Calculated properties

PET-MAD-S 1.6 (machine-learned potential) predicts that the (100) surface of RhGe in Pnma (11.3 Å film) has an E_surf of 2.03 J/m^2. PBE predicts that carbon replacing nitrogen (C_N) (site 1 of 2) in Li4H3ZnN3 in Imm2, no. 44 (dopant: C, 8.33%) has a cell spin magnetic moment of 1 μB and a maximum site-projected spin moment of 0.329 μB. PBE predicts that Hf3Mo2WC3N3 in P31m, no. 157 (remark: doubtful: it includes the strain energy of another functional's geometry) has a mixing energy relative to HfMoCN and HfWCN in the P3m1 structure of -1.495 meV atom⁻¹. PBE predicts that Bi8O8TeSe3 in C2/m, no. 12 (remark: doubtful: it includes the strain energy of another functional's geometry) has a formation enthalpy of -0.91 eV atom⁻¹. PBE predicts that a (100) slab of tetragonal zirconia (9.1 Å thin film) has an E_surf of 1.32 J/m^2. Experiment gives ZrO2 (tetragonal, P42/nmc) a mean surface energy of 0.9 J/m² (powder, nanostructure, surface enthalpy, nanocrystalline, area from XRD crystallite size, oxide melt solution calorimetry). PBEsol gives a (111) slab of L12 Zr3Al (10.1 Å thin film) a workfunction of 4.17 eV. PBEsol predicts that neutral indium on the aluminum site (In_Al) in InAlN2 in P3m1, no. 156 (supercell size: 36 atoms, reference: pure elements) has a ΔE_f of 2.54 eV. LDA gives a (11-20)-oriented slab of CoAg (t_film ≈ 8 Å, surface ∥ parent {110}_cubic) a workfunction of 4.52 eV. LDA predicts that a neutral O vacancy (site 1 of 6) in Pb3ZrTi2O9 in P4mm (30-atom cell, from the pure elements) (remark: doubtful: it includes the strain energy of another functional's geometry) has a ΔE_f of 5.62 eV. PBEsol gives a (111) slab of Te (tellurium) in Pm-3m, no. 221 (14.5 Å thin film) an E_surf of 0.42 J/m^2. PBE gives the (11-20) surface of trigonal BaSi2 in P-3m1 (8.2 Å film) a density of electronic states g(E) within roughly 0.2 eV on either side of the Fermi level of 0.395 states/eV per atom. PBE predicts that a (10-10) slab of Ga6AsP2Sb3 in P31m, no. 157 (12.5 Å thin film) has an E_surf of 0.34 J/m^2.